DFT results

Compound; Space group; Method; Resistivity times mean free path along worst axis [×10⁻¹⁶ Ω m²]
Ca₃Zn₄Sn₂; C2/m; r2SCAN; 45.8
Sm2CoGa8; P4/mmm; r2SCAN; 32.3
MgIn₄GeSe₈; R3m; r2SCAN+rVV10; 285
PdPtSi; Pnma; r2SCAN; 44.8